Calculated properties

According to r2SCAN+rVV10, zinc-blende-type AlN alloyed with Ga and Y at cation fractions of 16.7% and 16.7%, respectively (stress-free, one quasi-random Al32Ga8Y8N48 cell) has an effective CN of Al of 4.0, a d$_{mean}$(Al), bond length of 1.907 Å, an effective CN of Y of 4.0, a d$_{mean}$(Y), bond length of 2.208 Å, an effective CN of Ga of 4.0 and a d$_{mean}$(Ga), bond length of 1.967 Å.
At the r2SCAN+rVV10 level, a t-Hf$_{0.5}$Zr$_{0.5}$O$_2$ (001) slab in vacuum (P42/nmc, 6 cation layers) (indexed on a 3.6 × 3.6 × 5.2 Å cell, Hf and Zr in alternate planes, with 2 H2O taken up on each face per 26 Å² cell) (remark: this method missed its lab check; the bare film is only metastable; it may have no barrier to the lower form; only metastable) shows an energy of adsorption on the initially bare film, per H$_2$O (negative when energetically favoured) of -1.450 eV.
At the DFT-r2SCAN level, a Zn atom (bonded to 5 O; 3.44 Å from the defect) at an O vacancy holding two H (charge 0; as two H on metals; the missing O was bonded to 4 Zn; nearest metals Zn at 1.9 Å, Zn at 1.9 Å, Zn at 1.9 Å, Zn at 2.2 Å and Ga at 3.5 Å) in a-In–Ga–Zn–O with cation ratio In:Ga:Zn = 5:1:6 (remark: such values missed their lab check; a learned potential made the glass) shows a ⁶⁷Zn quadrupole coupling constant (C_Q) of -6.9 MHz and an asymmetry η$_Q$ of the quadrupole coupling tensor of 0.55.
According to HSE06-D3//r2SCAN+rVV10, MeOH adsorbed on GaAs(100)-(2×2), ending in As dimers with one H each (coverage 0.78 per nm², intact) (remark: not checked against measurements) has an energy of adsorption, negative when adsorption is favorable of -0.42 eV.
According to PBEsol on HSE06 geometries, Ti-site Mg adjacent to Ti-site Mg (MgTi–MgTi) in rutile titanium dioxide (charge -1, spin 1/2, about C1 symmetry, nucleus: Ti with 6 O at 1.80 to 2.16 Å, 2.16 Å from the atom with the most spin) (remark: this charge is never the stable one) has a ⁴⁷Ti Fermi contact term a$_{iso}$ of 1.17 MHz, a ⁴⁷Ti anisotropic hyperfine coupling b (A∥ = a + 2b) of -0.01 MHz, an e²qQ/h of ⁴⁷Ti of -40.9 MHz and an integrated spin magnetization in the atom's Voronoi volume of -0.007 electrons.
According to G0W0 from r2SCAN + r2SCAN+rVV10 relaxation energies, C on Mg's site in MgZnSe2 (P-4m2) (an ordered alloy) (remark: the host's gap may be too narrow; not converged with the cell's size; not checked against measurements) has a (2+/+) level relative to the valence band maximum of 1.51 eV, a (+/0) level relative to the valence band maximum of 1.62 eV and an acceptor ionization energy (0/-) of 2.15 eV.
At the HSE06-D3(BJ)//r2SCAN+rVV10 level, the reaction O-H* + O-GaMe2* → (O)2GaMe* + CH4 (later ligand exchange; following O-H* + GaMe3 → O-GaMe2* + CH4; the grafted Ga is bonded to two O of the surface) on hydroxylated HfO$_2$(001) of the monoclinic phase, with 7.6 bridging OH groups per nm² (1.06 nm² cell) (remark: not checked against measurements) shows an E$_{rxn}$ to the separated products, at the best site found of -0.26 eV.
According to LAK on r2SCAN geometries, an O atom (bonded to 4 Zn; 2.56 Å from the defect) at interstitial H (charge -1; as H on metal; nearest metals Zn at 1.6 Å, In at 2.2 Å, Zn at 2.4 Å, Zn at 3.1 Å and In at 3.3 Å) in a-InZnO (In:Zn = 1:2) (remark: such values missed their lab check; a learned potential made the glass; usually not the lowest form at this charge) has a ¹⁷O quadrupolar coupling constant C_Q of -1.92 MHz.